{"formula": "MgSiF6·6H2O", "sg": "P21/c", "xc": "r2SCAN+rVV10", "mean Bader charge (Mg) [e]": 1.78, "mean Bader charge (H) [e]": 0.64, "mean Bader charge (Si) [e]": 3.41, "mean Bader charge (O) [e]": -1.29, "mean Bader charge (F) [e]": -0.86}
{"formula": "Ba2Mn2Sb2O", "sg": "P63/mmc", "xc": "r2SCAN+rVV10", "mean Bader charge (Ba) [e]": 1.35, "mean Bader charge (Mn) [e]": 0.82, "mean Bader charge (Sb) [e]": -1.48, "mean Bader charge (O) [e]": -1.38}
{"formula": "Ge6Ta2W", "sg": "C222", "xc": "r2SCAN", "mean Bader charge (Ta) [e]": 1.04, "mean Bader charge (W) [e]": 0.40, "mean Bader charge (Ge) [e]": -0.41}
{"formula": "B4CrPr", "sg": "Pbam", "xc": "r2SCAN", "mean Bader charge (Pr) [e]": 1.60, "mean Bader charge (Cr) [e]": 0.91, "mean Bader charge (B) [e]": -0.63}
{"formula": "BaCaF4", "sg": "P4/mmm", "xc": "r2SCAN", "mean Bader charge (Ba) [e]": 1.70, "mean Bader charge (Ca) [e]": 1.72, "mean Bader charge (F) [e]": -0.85}
{"formula": "HgK2Se2SnTe2", "sg": "Fmm2", "xc": "r2SCAN+rVV10", "mean Bader charge (K) [e]": 0.80, "mean Bader charge (Hg) [e]": 0.29, "mean Bader charge (Sn) [e]": 1.04, "mean Bader charge (Te) [e]": -0.64, "mean Bader charge (Se) [e]": -0.83}
{"formula": "Hf3Cu4Si4", "sg": "Immm", "xc": "r2SCAN", "mean Bader charge (Hf) [e]": 1.58, "mean Bader charge (Cu) [e]": -0.42, "mean Bader charge (Si) [e]": -0.76}
{"formula": "CCuZr2", "sg": "Cmcm", "xc": "r2SCAN", "mean Bader charge (Zr) [e]": 1.62, "mean Bader charge (Cu) [e]": -1.06, "mean Bader charge (C) [e]": -2.17}
{"formula": "Br6DyPbTl", "sg": "P-31c", "xc": "r2SCAN+rVV10", "mean Bader charge (Tl) [e]": 0.73, "mean Bader charge (Pb) [e]": 1.22, "mean Bader charge (Dy) [e]": 2.03, "mean Bader charge (Br) [e]": -0.66}
{"formula": "AgAu2In2Mg5", "sg": "P4/mbm", "xc": "r2SCAN", "mean Bader charge (Mg) [e]": 1.51, "mean Bader charge (Ag) [e]": -2.29, "mean Bader charge (Au) [e]": -2.14, "mean Bader charge (In) [e]": -0.49}
{"formula": "AsP2Sb3Th6", "sg": "C2/m", "xc": "r2SCAN+rVV10", "mean Bader charge (Th) [e]": 1.76, "mean Bader charge (Sb) [e]": -1.58, "mean Bader charge (As) [e]": -1.83, "mean Bader charge (P) [e]": -2.00}
{"formula": "GeO4Sn", "sg": "I41md", "xc": "r2SCAN", "mean Bader charge (Sn) [e]": 2.64, "mean Bader charge (Ge) [e]": 2.56, "mean Bader charge (O) [e]": -1.30}
{"formula": "Cl5K2SnTl", "sg": "Cmc21", "xc": "r2SCAN+rVV10", "mean Bader charge (K) [e]": 0.88, "mean Bader charge (Tl) [e]": 0.70, "mean Bader charge (Sn) [e]": 1.31, "mean Bader charge (Cl) [e]": -0.75}
{"formula": "Y4Nb2In3C3", "sg": "C2/c", "xc": "r2SCAN", "mean Bader charge (Y) [e]": 1.65, "mean Bader charge (Nb) [e]": 1.24, "mean Bader charge (In) [e]": -0.97, "mean Bader charge (C) [e]": -2.06}
{"formula": "NiO8Rb6Si2", "sg": "P-1", "xc": "r2SCAN+U", "mean Bader charge (Rb) [e]": 0.85, "mean Bader charge (Ni) [e]": 0.95, "mean Bader charge (Si) [e]": 3.27, "mean Bader charge (O) [e]": -1.57}
{"formula": "Ba3CaPt2", "sg": "C2/m", "xc": "r2SCAN+rVV10", "mean Bader charge (Ba) [e]": 0.92, "mean Bader charge (Ca) [e]": 0.97, "mean Bader charge (Pt) [e]": -1.87}
{"formula": "InLaS3", "sg": "Pnma", "xc": "r2SCAN", "mean Bader charge (La) [e]": 1.95, "mean Bader charge (In) [e]": 1.43, "mean Bader charge (S) [e]": -1.13}
{"formula": "Co2FeHf2", "sg": "Immm", "xc": "r2SCAN", "mean Bader charge (Hf) [e]": 1.43, "mean Bader charge (Fe) [e]": -0.26, "mean Bader charge (Co) [e]": -1.30}
{"formula": "Pd2SiSr2", "sg": "Fdd2", "xc": "r2SCAN", "mean Bader charge (Sr) [e]": 1.32, "mean Bader charge (Pd) [e]": -1.10, "mean Bader charge (Si) [e]": -0.45}
{"formula": "ZnInGa4", "sg": "C2/m", "xc": "r2SCAN", "mean Bader charge (Zn) [e]": 0.01, "mean Bader charge (In) [e]": 0.29, "mean Bader charge (Ga) [e]": -0.08}
{"formula": "Cl6K2Po", "sg": "P21/c", "xc": "r2SCAN+rVV10", "mean Bader charge (K) [e]": 0.87, "mean Bader charge (Po) [e]": 2.00, "mean Bader charge (Cl) [e]": -0.62}
{"formula": "MnMoRhSi", "sg": "F-43m", "xc": "r2SCAN", "mean Bader charge (Mo) [e]": 0.21, "mean Bader charge (Mn) [e]": 0.60, "mean Bader charge (Rh) [e]": -0.88, "mean Bader charge (Si) [e]": 0.07}
{"formula": "Bi2Mo4O16Sr", "sg": "C2/c", "xc": "r2SCAN", "mean Bader charge (Sr) [e]": 1.75, "mean Bader charge (Bi) [e]": 2.13, "mean Bader charge (Mo) [e]": 2.74, "mean Bader charge (O) [e]": -1.06}
{"formula": "AgIn3IrPtY3", "sg": "P-6", "xc": "r2SCAN", "mean Bader charge (Y) [e]": 1.71, "mean Bader charge (Ir) [e]": -2.01, "mean Bader charge (Pt) [e]": -1.77, "mean Bader charge (Ag) [e]": -0.91, "mean Bader charge (In) [e]": -0.14}